First-principles data

Compound	Case	Theory	Remark	Result
model native oxide of W: a-WO₃, 4.1 OH nm⁻²	reaction O-H* + MoCl5 → O-MoCl4* + HCl at a full inhibitor layer of butanethiol (bound by BuSH + OH* → C4H9S* + H2O; 4.1 per nm²), less one molecule per cell,, A = 1.46 nm² per cell	optB88-vdW//r²SCAN+rVV10	not checked against measurements; from a constrained structure, not a true saddle; one patch of a glass that a learned potential made; the constraint may raise the top; the true top may be higher	transition-state level, with the zero of energy at the separated reactants 0.35 eV; activation barrier from the adsorbed state 1.90 eV; change in transition-state energy due to the inhibitor (inhibited − uninhibited, most favorable site on each) 0.73 eV
amorphous HfO₂ with 6.7 OH/nm²	reaction HfCl4 → HfCl3* + Cl* at a full inhibitor layer of butylamine (bound by BuNH2 + OH* → C4H10N* + H2O; 4.2 per nm²), A = 1.19 nm² per cell	HSE06-D3(BJ)//r²SCAN+rVV10	not checked against measurements; from a constrained structure, not a true saddle; one patch of a glass that a learned potential made; other bonds change too	transition-state level, with the zero of energy at the separated reactants -1.89 eV; change in transition-state energy due to the inhibitor (inhibited − uninhibited, most favorable site on each) 0.48 eV
bare Ru(0001)	reaction Ru(dmpd)2 → C14H21Ru* + H* (by C-H scission; Ru(dmpd)2 = bis(2,4-dimethylpentadienyl)ruthenium) at a full inhibitor layer of acetylacetone (enol) (bound by Hacac → C5H7O2* + ½ H2; 2.5 per nm²), less one molecule per cell,, 1.57 nm² cell	optB88-vdW//r²SCAN+rVV10	not checked against measurements	transition-state level, with the zero of energy at the separated reactants -0.11 eV; activation barrier from the adsorbed state 1.09 eV; change in transition-state energy due to the inhibitor (inhibited − uninhibited, most favorable site on each) 2.49 eV; reaction energy from the separated reactants to the adsorbed products -0.73 eV
amorphous SiO₂ with 4.1 OH/nm²	reaction O-H* + Hf(NO3)4 → O-Hf(NO3)3* + HNO3 at a full inhibitor layer of acetic acid (bound by AcOH + OH* → C2H3O2* + H2O; 3.4 per nm²), A = 1.45 nm² per cell	rev-vdW-DF2//r²SCAN+rVV10	not checked against measurements; one patch of a glass that a learned potential made; the slab has a lower form	transition-state level, with the zero of energy at the separated reactants 0.44 eV; activation barrier from the adsorbed state 1.70 eV; change in transition-state energy due to the inhibitor (inhibited − uninhibited, most favorable site on each) 0.69 eV; reaction energy from the separated reactants to the adsorbed products 0.42 eV; ΔE_r for non-interacting reactants going to non-interacting products 0.11 eV
clean (111) surface of copper	reaction RuO4 → RuO4* (between the inhibitors) at a full inhibitor layer of butanoic acid (bound by nPrCOOH → C4H7O2* + ½ H2; 6.1 per nm²), less one molecule per cell,, A = 1.48 nm² per cell	optB88-vdW//r²SCAN+rVV10	not checked against measurements; the inhibitors move aside, over an unknown barrier; the top may be a constrained point on the way into the layer	transition-state level, with the zero of energy at the separated reactants -0.60 eV
amorphous Si3N4 with 4.3 NH2 and 4.3 NH per nm²	reaction N-H* + Ru(EtCp)2 → N-Ru(EtCp)* + EtCpH (Ru(EtCp)2 = bis(ethylcyclopentadienyl)ruthenium) at a full inhibitor layer of butyltrihydroxysilane (bound by Si(nBu)(OH)3 + NH2* → SiC4H11O3* + NH3; 3.4 per nm²), 1.16 nm² cell	HSE06-D3(BJ)//r²SCAN+rVV10	not checked against measurements; from a constrained structure, not a true saddle; its edge-sharing tetrahedra may be unusually reactive; one patch of a glass that a learned potential made; the slab has a lower form	transition-state level, with the zero of energy at the separated reactants 5.77 eV; activation barrier from the adsorbed state 6.70 eV; change in transition-state energy due to the inhibitor (inhibited − uninhibited, most favorable site on each) 4.09 eV
amorphous Al₂O₃ with 7.2 OH/nm²	reaction Mo(CO)6 → Mo(CO)5* + CO at a full inhibitor layer of acetic acid (bound by AcOH + OH* → C2H3O2* + H2O; 5.4 per nm²), A = 1.11 nm² per cell	HSE06-D3(BJ)//r²SCAN+rVV10	not checked against measurements; a surface atom is drawn up, over an unknown barrier; an unconfirmed saddle; one patch of a glass that a learned potential made; the reference layer relaxed to a lower form; the slab has a lower form	transition-state level, with the zero of energy at the separated reactants 2.33 eV; activation barrier from the adsorbed state 2.88 eV
clean TiN(100) surface	reaction SiH2I2 → SiH2I* + I* at a full inhibitor layer of butanethiol (bound by BuSH → C4H9S* + ½ H2; 5.6 per nm²), less one molecule per cell,, A = 1.78 nm² per cell	optB88-vdW//r²SCAN+rVV10	not checked against measurements; the reference layer relaxed to a lower form; the top may be a constrained point on the way into the layer	transition-state level, with the zero of energy at the separated reactants -0.11 eV
bare W(110)	reaction [C3H7O]* + Mo(CO)6 → [C3H7O]Mo(CO)5* + CO at a full inhibitor layer of isopropanol (bound by iPrOH → C3H7O* + ½ H2; 4.0 per nm²), 1.48 nm² cell	r²SCAN+rVV10	not checked against measurements; from a constrained structure, not a true saddle; the top may be a constrained point on the way into the layer	transition-state level, with the zero of energy at the separated reactants 1.13 eV
hydroxylated m-ZrO₂(1̄11) surface (4.5 bridging OH/nm²)	reaction C6H11* + H2 → C6H12 + H* at a full inhibitor layer of 3-hexyne (bound by hexyne + H* → C6H11*; 3.0 per nm²), A = 1.33 nm² per cell	r²SCAN+rVV10	this method missed its lab check on layers' densities and losses; the reference surface relaxed to a lower form	transition-state level, with the zero of energy at the separated reactants 2.67 eV; reaction energy from the separated reactants to the adsorbed products -0.48 eV; ΔE_r for non-interacting reactants going to non-interacting products 0.15 eV; energy of desorption of the volatile product 0.63 eV
amorphous TiO₂ with 4.1 OH/nm²	reaction [C6H5N]H* + Ti(NMe2)4 → [C6H5N]Ti(NMe2)3* + HNMe2 (Ti(NMe2)4 = tetrakis(dimethylamido)titanium) at a full inhibitor layer of aniline (bound by aniline + OH* → C6H6N* + H2O; 2.7 per nm²), A = 1.46 nm² per cell	r²SCAN+rVV10	not checked against measurements; one patch of a glass that a learned potential made	transition-state level, with the zero of energy at the separated reactants -0.10 eV; activation barrier from the adsorbed state 1.03 eV; reaction energy from the separated reactants to the adsorbed products -1.46 eV; ΔE_r for non-interacting reactants going to non-interacting products -0.93 eV